{"formula": "Cd2Ga2S5", "sg": "P-3m1", "xc": "PET-OMAD-S+D3(BJ) (machine-learned potential)", "volume [Å³/atom]": 20}
{"formula": "Al2CaLaSi2", "sg": "P-3m1, #164", "xc": "r2SCAN", "phonon-limited basal-plane resistivity at 300 K [uOhm cm]": 48.76, "phonon-limited resistivity along the c axis at 300 K [uOhm cm]": 86.96, "electron-phonon coupling constant λ": 0.676, "mean free path le of conduction electrons at 300 K [nm]": 4.274}
{"formula": "Pb2Se3S", "sg": "Pm", "xc": "GLLB-SC", "electron effective mass m* [m0]": 0.62}
{"formula": "CaPt3SrZn", "sg": "R3m, #160", "case": "at a pressure of 15 GPa", "xc": "PBEsol", "density of states N(E) averaged over approximately EF ± 0.2 eV [states/eV per atom]": 0.254}
{"formula": "Au2BaP4", "sg": "I4/mmm, #139", "xc": "PET-OMat-S (machine-learned potential)", "Voigt–Reuss–Hill shear modulus [GPa]": 24.30, "Young's modulus (Voigt–Reuss–Hill average) [GPa]": 65.49, "Voigt-Reuss-Hill Poisson ratio ν_VRH": 0.348}
{"formula": "AlB2GaO7Sr", "sg": "R3, #146", "xc": "r2SCAN", "ρ [g/cm³]": 3.081, "average nearest-neighbour interatomic distance [Å]": 1.549, "unit-cell edge length a [Å]": 4.922, "cell parameter along the c axis [Å]": 24.51, "average distance between Ga and its 4 nearest neighbours [Å]": 1.831, "average distance between Al and its 4 nearest neighbours [Å]": 1.748}
{"formula": "BNiRh2Sc", "sg": "P4/mmm, #123", "xc": "PBEsol+DMFT", "long-time d-shell moment in the paramagnet (maximum over sites) [μB]": 0.035, "highest instantaneous on-site magnetic moment of the d electrons [μB]": 1.188}
{"formula": "GaMn", "sg": "Cmcm, #63", "case": "strained +2.4% in shear between [100] and [010]", "xc": "r2SCAN+rVV10", "density of states N(E) averaged over approximately EF ± 0.2 eV [states/eV per atom]": 0.534, "average Fermi velocity [10⁵ m/s]": 5.181, "spin polarization near EF [%]": -46.12, "highest spin magnetic moment among all atomic sites [μB]": 3.513, "ΔE vs. the undeformed cell [meV per atom]": 0.956, "stress in shear [GPa]": 0.873}
{"formula": "ordered BiSeI0.25Cl0.75", "sg": "Cm, #8", "xc": "r2SCAN+D3(BJ)", "reciprocal of the direction-averaged inverse hole effective mass [m0]": 1.240, "highest Γ-point phonon frequency of the simulation cell [cm⁻¹]": 205.7, "enthalpy of mixing ΔH_mix from the P63mc end members BiSeI and BiSeCl [meV per atom]": 4.056}
{"formula": "barium metaniobate", "sg": "C2/m, #12", "case": "ε_[001] = -0.8%, uniaxial", "xc": "HSE06", "unit-cell edge length a [Å]": 9.961, "lattice parameter b [Å]": 3.904, "cell parameter along the c axis [Å]": 7.783, "ρ [g/cm³]": 4.970, "average nearest-neighbour interatomic distance [Å]": 1.947, "shortest center-to-vertex distance in the O coordination polyhedron [Å]": 1.795, "measured": "unstrained BaNb2O6 (orthorhombic): density = 5.44 g/cm³ (298 K)"}
{"formula": "ScInN2", "sg": "P4/nmm", "xc": "SevenNet-0 (machine-learned potential)", "volume [Å³/atom]": 12}
{"formula": "BrCl4INa2S", "sg": "I4, #79", "xc": "r2SCAN+D3(BJ)-ATM+SOC", "volume [Å³/atom]": 28}
{"formula": "Ni3AgN", "sg": "Pm-3m", "case": "+3% biaxial strain in the (001) plane, other dimensions held", "xc": "r2SCAN", "net magnetic moment μ [Bohr magnetons per atom]": 0.3}
{"formula": "BiInSb2Se6", "sg": "Imm2, #44", "xc": "rSCAN", "remark": "doubtful", "density of states N(E) averaged over approximately EF ± 0.2 eV [states/eV per atom]": 0.408}
{"formula": "Mg3Co2Ga", "sg": "P4/mmm", "xc": "PBEsol", "lowest zone-center optical phonon frequency (negative if imaginary) [cm⁻¹]": 95.14}
{"formula": "ordered K1.5Rb0.5Sn0.5Ge0.5As2", "sg": "P1, #1", "xc": "LDA", "electron effective mass m* [m0]": 0.14}